DFT results

- NbO-type tungsten mononitride, (110) slab, film 9.6 angstroms in thickness: PBEsol calculated band-gap energy 0.00 eV